{"formula": "adsorbed CH3N(C)CHCO on Co(0001)", "xc": "rev-vdW-DF2", "total net Bader charge summed over the adsorbate atoms [e]": -1.00, "adsorbate-induced work function change, one adsorbate per 0.85 nm² [eV]": -1.11, "largest harmonic frequency of the adsorbed species [cm⁻¹]": 3100}
{"formula": "SiHI(ads) on IrSi(011) (b < a < c setting) with outermost Si layer", "xc": "rev-vdW-DF2", "total net Bader charge summed over the adsorbate atoms [e]": 0.68, "adsorbate-induced work function change, one adsorbate per 1.57 nm² [eV]": -0.20, "largest harmonic frequency of the adsorbed species [cm⁻¹]": 2114}
{"formula": "amorphous InGaZnO4", "case": "O atom (bonded to 3 In and 1 Ga; 3.47 Å from the defect) at an O vacancy holding two H (charge 0; as two H on metals; the missing O was bonded to 1 In, 1 Ga and 1 Zn; nearest metals Ga at 1.9 Å, Zn at 2.3 Å, In at 2.5 Å, Ga at 2.8 Å and Ga at 3.1 Å)", "xc": "DFT (r2SCAN)", "remark": "such values missed their lab check; a learned potential made the glass; includes a lasting rearrangement of the glass; the sign means little, as η is near 1", "oxygen-17 quadrupolar coupling C_Q [MHz]": -2.29, "quadrupole asymmetry parameter η": 0.93}
{"formula": "electron-impact fragmentation of ReO3Cl gas into the cation ReO2Cl⁺ and the atomic anion O⁻", "xc": "r²SCAN-D4//ωB97X-D3(BJ)", "remark": "not checked against measurements", "0 K thermochemical threshold energy [eV]": 14.45}
{"formula": "Al0.25Ga0.75N(0001) with an overlayer of Al2O3", "case": "O atom (bonded to 4 Al at 1.78 to 2.07 Å; 4.9 Å into the amorphous Al2O3 from the interface at the Ga face (0001) of Al0.25Ga0.75N) in a stack", "xc": "HSE06 ΔSCF", "remark": "atoms' shifts narrowly missed their lab check; one small model of the interface; the glass has partly ordered", "oxygen 1s binding energy minus its average over the interior of the amorphous Al2O3 layer [eV]": -0.10}
{"formula": "amorphous In-Ga-Zn-O (In:Ga:Zn = 1:1:2)", "case": "O atom (of a hydroxyl; neighbours Zn at 2.03 Å (which has 4 O), Zn at 2.17 Å (3 O), In at 2.22 Å (6 O); H at 0.971 Å; 0.97 Å from the defect) at interstitial H (charge -1; as a hydroxyl; nearest metals Zn at 2.3 Å, Zn at 2.4 Å, In at 2.5 Å, Zn at 2.8 Å and Zn at 3.1 Å)", "xc": "LAK ΔSCF on r²SCAN geometries", "remark": "a learned potential made the glass; metals trap two of the electrons, and in HSE06 such forms are almost never as stable as charge +1; without the cell's charged background, about 0.2 eV higher per unit of positive charge", "EB(O 1s) − ⟨EB(O 1s, defect-free film)⟩ [eV]": 1.15}
{"formula": "extra sodium atom in organosilicate glass (SiCOH) in which every Si bears one methyl group", "case": "charge state 0, averaged over the lowest-energy site in each cell", "xc": "PBEsol on r²SCAN geometries", "remark": "not checked against measurements; the glass is a bond-switching model", "solution energy relative to bulk Na [eV]": 0.94, "E_sol (ref. free Na atom) [eV]": -0.21}
{"formula": "4H-SiC", "case": "substitutional F on the C site complexed with a C vacancy defect (F_C–v_C), 4H polytype, charge +1, on the C site with 4 Si at 1.89 Å and the C site with 4 Si at 1.88 to 1.90 Å, atom: Si with 1 F at 1.64 Å, 2 C at 1.83 Å and 1 Si at 2.43 Å, 1.6 Å from the defect", "xc": "PBEsol ΔSCF on r²SCAN geometries", "remark": "such values missed their lab check; the frozen core may make Si's shifts 10 to 20% too large", "Si 2p core-level shift relative to the same site in the perfect crystal [eV]": 0.56, "Si 2p core-level binding energy shift relative to the average over Si sites in the perfect crystal [eV]": 0.58}